DFT results

Q: What does HSE06 on r2SCAN geometries give for an In atom (bonded to 5 O; 3.06 Å from the defect) at an O vacancy holding one H (charge +1; as H on metal; the missing O was bonded to 2 In and 1 Zn; nearest metals In at 1.8 Å, Zn at 1.9 Å, In at 2.1 Å, In at 3.3 Å and Zn at 3.4 Å) in amorphous 3:1:1 indium-gallium-zinc oxide (remark: such values missed their lab check, which had only other elements; a learned potential made the glass; includes a lasting rearrangement of the glass; the sign means little, as η is near 1)?
A: The ¹¹⁵In nuclear quadrupole coupling constant (C_Q) is -103 MHz.

Q: What does HSE06 on r2SCAN geometries give for an In atom (bonded to 5 O at 2.01 to 2.17 Å) in a-InGaZnO4 cooled at a rate of 270 × 10¹² K/s (non-defective cell, melt-quench realization 2) (remark: such values missed their lab check, which had only other elements; a learned potential made the glass; the sign means little, as η is near 1)?
A: The ¹¹⁵In nuclear quadrupole coupling constant (C_Q) is -193 MHz.

Q: What does HSE06 on r2SCAN geometries give for an In atom (bonded to 6 O at 2.15 to 2.27 Å) in amorphous 2:1:1 indium-gallium-zinc oxide (non-defective cell, melt-quench realization 7) (remark: such values missed their lab check, which had only other elements; a learned potential made the glass)?
A: The ¹¹⁵In nuclear quadrupole coupling constant (C_Q) is -148 MHz.

Task: estimate the r²SCAN result for an In atom (bonded to 5 O; 3.79 Å from the defect) at interstitial H (charge +1; as a hydroxyl; nearest metals Ga at 2.4 Å, In at 2.5 Å, Ga at 2.6 Å, In at 2.7 Å and Ga at 2.8 Å) in a-In-Ga-O (cation ratio In:Ga = 1:2) (remark: such values missed their lab check, which had only other elements; a learned potential made the glass).
Answer: ¹¹⁵In nuclear quadrupole coupling constant (C_Q) -275 MHz and electric field gradient asymmetry parameter 0.35

Task: estimate the HSE06 on r2SCAN geometries result for an In atom (bonded to 6 O at 2.07 to 2.31 Å) (the lower in coupling of 2 such) in a-In-Zn-O (cation ratio In:Zn = 1:1) (non-defective cell, melt-quench realization 2) (remark: such values missed their lab check, which had only other elements; a learned potential made the glass; the sign means little, as η is near 1).
Answer: ¹¹⁵In nuclear quadrupole coupling constant (C_Q) -234 MHz

Task: estimate the HSE06 on r2SCAN geometries result for an In atom (bonded to 5 O; 2.74 Å from the defect) at interstitial H (charge +1; as a hydroxyl; nearest metals In at 2.5 Å, Zn at 2.5 Å, In at 2.7 Å, In at 2.7 Å and Zn at 2.7 Å) in amorphous In-Ga-Zn oxide (In:Ga:Zn = 1:1:2) (remark: such values missed their lab check, which had only other elements; a learned potential made the glass; the sign means little, as η is near 1).
Answer: ¹¹⁵In nuclear quadrupole coupling constant (C_Q) -196 MHz

Q: What does r2SCAN with semicore states give for an In atom (bonded to 6 O at 2.12 to 2.23 Å) in amorphous 4:2:3 indium-gallium-zinc oxide (non-defective cell, melt-quench realization 5) (remark: such values missed their lab check, which had only other elements; a learned potential made the glass)?
A: The ¹¹⁵In nuclear quadrupole coupling constant (C_Q) is -119 MHz.

Q: What does LAK on r2SCAN geometries give for an In atom (bonded to 6 O; 3.87 Å from the defect) at an O vacancy holding one H (charge -1; as H on metal; the missing O was bonded to 3 In; nearest metals In at 1.8 Å, In at 1.9 Å, In at 2.2 Å, In at 3.5 Å and In at 3.5 Å) in In2O3 (amorphous) (remark: such values missed their lab check, which had only other elements; a learned potential made the glass; it may ionize in a larger cell; metals trap two of the electrons, and in HSE06 such forms are almost never as stable as charge +1)?
A: The ¹¹⁵In nuclear quadrupole coupling constant (C_Q) is 316 MHz.

Task: estimate the HSE06 on r2SCAN geometries result for an In atom (bonded to 4 O at 2.02 to 2.09 Å) in a-In-Ga-O (cation ratio In:Ga = 3:1) (non-defective cell, melt-quench realization 1) (remark: such values missed their lab check, which had only other elements; a learned potential made the glass).
Answer: ¹¹⁵In nuclear quadrupole coupling constant (C_Q) -310 MHz

Task: estimate the r²SCAN result for an In atom (bonded to 5 O; 2.16 Å from the defect) at an O vacancy holding one H (charge -1; as H on metal; the missing O was bonded to 3 In; nearest metals In at 1.9 Å, In at 2.2 Å, In at 2.4 Å, In at 2.5 Å and Ga at 3.6 Å) in amorphous 5:1:6 indium-gallium-zinc oxide (remark: such values missed their lab check, which had only other elements; a learned potential made the glass; it may ionize in a larger cell; metals trap two of the electrons, and in HSE06 such forms are almost never as stable as charge +1; includes a lasting rearrangement of the glass).
Answer: ¹¹⁵In nuclear quadrupole coupling constant (C_Q) -203 MHz and electric field gradient asymmetry parameter 0.30